Calculated properties

the reaction Mo(NH3)P(PF3)4* → Mo(NH3)(PF3)4* + P* on Mo/N-terminated β-Mo2N(001) was studied in harmonic transition-state theory on r²SCAN+rVV10//rev-vdW-DF2 (remark: the same calculation in rev-vdW-DF2 missed its lab check on barriers), where its log10 of the forward rate constant in s⁻¹ (200 °C) equals 3.5, its log10 of the forward rate constant in s⁻¹ (300 °C) equals 5.1, its log10 of the forward rate constant in s⁻¹ (400 °C) equals 6.3 and its log10 of the backward rate constant in s⁻¹ (300 °C, per site at unit coverages) equals 3.7.
MoOCl4* dissociation into MoOCl3* and Cl* on Si-terminated Mo3Si(110) with 14.8 preadsorbed H atoms per nm² (1.35 nm² cell) was studied in harmonic transition-state theory on rev-vdW-DF2 (remark: this method missed its lab check on clean surfaces' barriers; the layer rearranges into a higher form than its reference, and a lower one may exist; it may split as it lands; the saddle has no imaginary mode on a rigid slab; may be too fast, as any rise to the separated fragments isn't counted), where its log10 of the forward rate constant in s⁻¹ (200 °C) equals 11.0, its log10 of the forward rate constant in s⁻¹ (300 °C) equals 11.3 and its log10 of the forward rate constant in s⁻¹ (400 °C) equals 11.5.
Within harmonic transition-state theory on rev-vdW-DF2, the reaction Al(C2H5)(Cp)* → Al(Cp)* + C2H5* on Al/Ir-terminated IrAl(110) (remark: this method missed its lab check on barriers; an adsorbate's ring lies on the surface, and has nearly left its metal; the barrier may be far too high, as the top wasn't joined to the reactant; no saddle, as the path falls straight to the products) is found to have a log10 of the forward rate constant in s⁻¹ (200 °C) of -0.3, a log10 of the forward rate constant in s⁻¹ (300 °C) of 2.2 and a log10 of the forward rate constant in s⁻¹ (400 °C) of 4.0.
Within harmonic transition-state theory on RPBE//rev-vdW-DF2, the dissociation of adsorbed SiFN(CH3)2 into adsorbed SiN(CH3)2 and F on Mo/Si-terminated tetragonal MoSi2(110) is found to have a log10 of the forward rate constant in s⁻¹ (200 °C) of 2.9, a log10 of the forward rate constant in s⁻¹ (300 °C) of 4.6, a log10 of the forward rate constant in s⁻¹ (400 °C) of 5.8 and a log10 of the backward rate constant in s⁻¹ (300 °C, per site at unit coverages) of 9.7.
the reaction OH* → H* + O* on Si/Ti-terminated C54-TiSi2(131) (axes a < b < c) was studied in harmonic transition-state theory on rev-vdW-DF2 (remark: this method missed its lab check on barriers; the surface itself rearranges), where its log10 of the forward rate constant in s⁻¹ (200 °C) equals 3.8, its log10 of the forward rate constant in s⁻¹ (300 °C) equals 5.1, its log10 of the forward rate constant in s⁻¹ (400 °C) equals 6.1 and its log10 of the backward rate constant in s⁻¹ (300 °C, per site at unit coverages) equals 0.4.
Within harmonic transition-state theory on RPBE//rev-vdW-DF2, the reaction MoO2(acac)2* → MoO2(acac)* + acac* on Mo(321) precovered with 5.4 Al per nm² (1.67 nm² cell, acac: acetylacetonate) (remark: the barrier may be too high, as the path starts above the reactants' lowest state; may be too fast, as any rise to the separated fragments isn't counted) is found to have a log10 of the forward rate constant in s⁻¹ (200 °C) of 6.6, a log10 of the forward rate constant in s⁻¹ (300 °C) of 8.0, a log10 of the forward rate constant in s⁻¹ (400 °C) of 9.0 and a log10 of the reaction probability per collision from the gas (300 °C) of 0.0.
the reaction Hf(cyclo[CCHCHCHCH])(NH)* → Hf(cyclo[CCHCHCHCH])* + NH* on Hf/N-terminated HfN(100) was studied in harmonic transition-state theory on rev-vdW-DF2 (remark: this method missed its lab check on barriers), where its log10 of the forward rate constant in s⁻¹ (200 °C) equals -12.7, its log10 of the forward rate constant in s⁻¹ (300 °C) equals -8.3, its log10 of the forward rate constant in s⁻¹ (400 °C) equals -5.3 and its log10 of the backward rate constant in s⁻¹ (300 °C, per site at unit coverages) equals 9.6.
Within harmonic transition-state theory on rev-vdW-DF2, the reaction Ru(EtCp)2* → Ru(EtCp)* + (EtCp)* on Al-terminated RuAl(100) precovered with 14.9 Al per nm² (1.61 nm² cell) (remark: this method missed its lab check on clean surfaces' barriers; the barrier may be too high, as the path starts above the reactants' lowest state; the layer is metastable; the path may rise further; only an estimate, as no saddle converged; may be too fast, as any rise to the separated fragments isn't counted) is found to have a log10 of the forward rate constant in s⁻¹ (200 °C) of -14.9, a log10 of the forward rate constant in s⁻¹ (300 °C) of -9.9, a log10 of the forward rate constant in s⁻¹ (400 °C) of -6.5 and a log10 of the reaction probability per collision from the gas (300 °C) of -19.2.
SiH2Cl2(ads) → SiHCl2(ads) + H(ads) over Si-precovered (14.4 per nm²) Ru/Si-terminated RuSi(110) of the CsCl type (0.97 nm² cell) was studied in harmonic transition-state theory on rev-vdW-DF2 (remark: this method missed its lab check on clean surfaces' barriers), where its log10 of the forward rate constant in s⁻¹ (200 °C) equals 5.1, its log10 of the forward rate constant in s⁻¹ (300 °C) equals 6.3, its log10 of the forward rate constant in s⁻¹ (400 °C) equals 7.2 and its log10 of the reaction probability per collision from the gas (300 °C) equals -6.4.
the reaction CHCHCHCHC* → CHCHCH* + CHC* on Si-terminated Mo5Si3(110) was studied in harmonic transition-state theory on optB88-vdW//rev-vdW-DF2 (remark: the same calculation in rev-vdW-DF2 missed its lab check on barriers), where its log10 of the forward rate constant in s⁻¹ (200 °C) equals 1.1, its log10 of the forward rate constant in s⁻¹ (300 °C) equals 3.3, its log10 of the forward rate constant in s⁻¹ (400 °C) equals 4.9 and its log10 of the backward rate constant in s⁻¹ (300 °C, per site at unit coverages) equals 4.6.
Within harmonic transition-state theory on RPBE//rev-vdW-DF2, the reaction Sc(cyclo[CCHCHCHCH])(Me-amd)(Cp)* → Sc(Me-amd)(Cp)* + cyclo[CCHCHCHCH]* on Sc/Si-terminated ScSi(010) (axes c < a < b) (Me-amd: N,N'-dimethylacetamidinate) (remark: an adsorbate's ring lies on the surface, and has nearly left its metal; the saddle is mainly another motion than the bond's breaking) is found to have a log10 of the forward rate constant in s⁻¹ (200 °C) of 11.7, a log10 of the forward rate constant in s⁻¹ (300 °C) of 11.9 and a log10 of the forward rate constant in s⁻¹ (400 °C) of 12.1.
the reaction ScCp3* → ScCp2* + (Cp)* on Al/Sc-terminated Al3Sc(111) precovered with 10.3 Sc per nm² (2.03 nm² cell) was studied in harmonic transition-state theory on r²SCAN+rVV10//rev-vdW-DF2 (remark: the same calculation in rev-vdW-DF2 missed its lab check on clean surfaces' barriers; may include the slab's own magnetism; an adsorbed state may be short-lived; it may split as it lands; the program warned about an electronic state; only an estimate, as no saddle converged; may be too fast, as any rise to the separated fragments isn't counted), where its log10 of the forward rate constant in s⁻¹ (200 °C) equals 7.6, its log10 of the forward rate constant in s⁻¹ (300 °C) equals 8.6 and its log10 of the forward rate constant in s⁻¹ (400 °C) equals 9.3.
Within harmonic transition-state theory on rev-vdW-DF2, BH3* + Cl* → BH2* + HCl* on Ir(111) (7.8 Cl/nm² precoverage) (1.03 nm² cell) (remark: this method missed its lab check on clean surfaces' barriers; the layer rearranges into a higher form than its reference, and a lower one may exist; the search may have missed a lower arrangement of the layer; further bonds break past the saddle) is found to have a log10 of the forward rate constant in s⁻¹ (200 °C, per site at unit coverages) of 4.2, a log10 of the forward rate constant in s⁻¹ (300 °C, per site at unit coverages) of 5.8 and a log10 of the forward rate constant in s⁻¹ (400 °C, per site at unit coverages) of 6.9.
Within harmonic transition-state theory on RPBE//rev-vdW-DF2, the elementary step Rh(CF3C(O)CC(CF3)O)(CO)2* → Rh(CO)2* + CF3C(O)CC(CF3)O* over the Rh(100) slab (remark: only an estimate, as no saddle converged) is found to have a log10 of the forward rate constant in s⁻¹ (200 °C) of 6.3, a log10 of the forward rate constant in s⁻¹ (300 °C) of 7.5, a log10 of the forward rate constant in s⁻¹ (400 °C) of 8.2 and a log10 of the backward rate constant in s⁻¹ (300 °C, per site at unit coverages) of 2.1.
Within harmonic transition-state theory on optB88-vdW//rev-vdW-DF2, the reaction Al(N(CH3)2)3* → Al(N(CH3)2)2* + N(CH3)2* on Al-terminated θ-CuAl2(001) precovered with 3.8 N(CH3)2 per nm² (1.83 nm² cell) (remark: the same calculation in rev-vdW-DF2 missed its lab check on clean surfaces' barriers; the surface itself rearranges; the layer rearranges into a higher form than its reference, and a lower one may exist; may be too fast, as any rise to the separated fragments isn't counted) is found to have a log10 of the forward rate constant in s⁻¹ (200 °C) of 2.7, a log10 of the forward rate constant in s⁻¹ (300 °C) of 4.4, a log10 of the forward rate constant in s⁻¹ (400 °C) of 5.7 and a log10 of the reaction probability per collision from the gas (300 °C, if the layer doesn't block it) of -6.7.
the elementary step AlH(CH3)2Cl* → Al(CH3)2Cl* + H* on the Al/Cu-terminated η2-CuAl(001) surface, with cell axes ordered b < c < a was studied in harmonic transition-state theory on rev-vdW-DF2 (remark: this method missed its lab check on barriers), where its log10 of the forward rate constant in s⁻¹ (200 °C) equals 6.2, its log10 of the forward rate constant in s⁻¹ (300 °C) equals 7.2, its log10 of the forward rate constant in s⁻¹ (400 °C) equals 7.9 and its log10 of the backward rate constant in s⁻¹ (300 °C, per site at unit coverages) equals 8.1.
Within harmonic transition-state theory on RPBE//rev-vdW-DF2, the reaction SiH3Cl* → SiH2Cl* + H* on Si-terminated NbSi2(10-12) precovered with 7.8 CH3 per nm² (1.53 nm² cell) (remark: the surface itself rearranges; the layer rearranges into a higher form than its reference, and a lower one may exist; may include a further rebuilding of the surface; the reactant is unbound in this method, so this means little) is found to have a log10 of the forward rate constant in s⁻¹ (200 °C) of 13.0, a log10 of the forward rate constant in s⁻¹ (300 °C) of 13.1 and a log10 of the forward rate constant in s⁻¹ (400 °C) of 13.1.
Within harmonic transition-state theory on rev-vdW-DF2, Hf(CH2)(CH3)* dissociation into Hf(CH3)* + CH2* on the silicon-terminated (210) surface of HfSi (b < c < a setting) (remark: this method missed its lab check on barriers) is found to have a log10 of the forward rate constant in s⁻¹ (200 °C) of -0.4, a log10 of the forward rate constant in s⁻¹ (300 °C) of 1.9, a log10 of the forward rate constant in s⁻¹ (400 °C) of 3.5 and a log10 of the backward rate constant in s⁻¹ (300 °C, per site at unit coverages) of 6.0.
the reaction Ru(chd)(CO)3* + O* → Ru(CO)3* + cyclo[CH(O)CH2CH2CHCHCH]* on Ru(10-15) precovered with 5.9 O per nm² (1.69 nm² cell, chd: 1,3-cyclohexadiene) was studied in harmonic transition-state theory on optB88-vdW//rev-vdW-DF2 (remark: the same calculation in rev-vdW-DF2 missed its lab check on clean surfaces' barriers; a ligand is bound by another atom than usual; the layer rearranges into a higher form than its reference, and a lower one may exist; an adsorbed state may be short-lived; the barrier may be far too high, as the path may not begin at the reactant's lowest pose; the search may have missed a lower arrangement of the layer; only an estimate, as no saddle converged; may be too fast, as any rise to the separated fragments isn't counted), where its log10 of the forward rate constant in s⁻¹ (200 °C, per site at unit coverages) equals -7.3, its log10 of the forward rate constant in s⁻¹ (300 °C, per site at unit coverages) equals -3.5 and its log10 of the forward rate constant in s⁻¹ (400 °C, per site at unit coverages) equals -0.9.
Within harmonic transition-state theory on optB88-vdW//rev-vdW-DF2, the reaction OH* → H* + O* on Al/Rh-terminated RhAl(110) precovered with 8.9 O per nm² (1.01 nm² cell) (remark: the same calculation in rev-vdW-DF2 missed its lab check on clean surfaces' barriers; the surface itself rearranges; the barrier may be too high, as the path starts above the reactants' lowest state; the layer rearranges into a higher form than its reference, and a lower one may exist; may include a further rebuilding of the surface) is found to have a log10 of the forward rate constant in s⁻¹ (200 °C) of -0.3, a log10 of the forward rate constant in s⁻¹ (300 °C) of 1.9 and a log10 of the forward rate constant in s⁻¹ (400 °C) of 3.4.
Within harmonic transition-state theory on RPBE//rev-vdW-DF2, the reaction Co(acac)3* → Co(CH3C(O)CHC(CH2)O)(acac)2* + H* on Si-terminated CoSi2(111) precovered with 6.1 Co per nm² (1.49 nm² cell, acac: acetylacetonate) (remark: the barrier may be too high, as the path starts above the reactants' lowest state; may be too fast, as any rise to the separated fragments isn't counted; the reactant is unbound in this method, so this means little) is found to have a log10 of the forward rate constant in s⁻¹ (200 °C) of 8.3, a log10 of the forward rate constant in s⁻¹ (300 °C) of 9.1 and a log10 of the forward rate constant in s⁻¹ (400 °C) of 9.6.
F–Si bond scission of SiF* to F* + Si* over Pt(111) was studied in harmonic transition-state theory on optB88-vdW//rev-vdW-DF2 (remark: the same calculation in rev-vdW-DF2 missed its lab check on barriers; the saddle has no imaginary mode on a rigid slab), where its log10 of the forward rate constant in s⁻¹ (200 °C) equals -12.4, its log10 of the forward rate constant in s⁻¹ (300 °C) equals -7.8, its log10 of the forward rate constant in s⁻¹ (400 °C) equals -4.6 and its log10 of the backward rate constant in s⁻¹ (300 °C, per site at unit coverages) equals 13.1.
the reaction SiHN(C(CH3)(NCH(CH3)2))(CH(CH3)2)* → SiN(C(CH3)(NCH(CH3)2))(CH(CH3)2)* + H* on Ni/Si-terminated NiSi(010) (axes b < a < c) was studied in harmonic transition-state theory on rev-vdW-DF2 (remark: this method missed its lab check on barriers), where its log10 of the forward rate constant in s⁻¹ (200 °C) equals 7.7, its log10 of the forward rate constant in s⁻¹ (300 °C) equals 8.7 and its log10 of the forward rate constant in s⁻¹ (400 °C) equals 9.4.
the reaction Si(CH3)3(OCH(CH2N(CH3)2)(CH3))* → dmap* + Si(CH3)3* on Ni(111) (dmap: 1-dimethylamino-2-propoxide) was studied in harmonic transition-state theory on optB88-vdW//rev-vdW-DF2 (remark: the same calculation in rev-vdW-DF2 missed its lab check on barriers), where its log10 of the forward rate constant in s⁻¹ (200 °C) equals -3.8, its log10 of the forward rate constant in s⁻¹ (300 °C) equals -1.1, its log10 of the forward rate constant in s⁻¹ (400 °C) equals 0.7, its log10 of the backward rate constant in s⁻¹ (300 °C, per site at unit coverages) equals -1.5 and its log10 of the reaction probability per collision from the gas (300 °C) equals -6.2.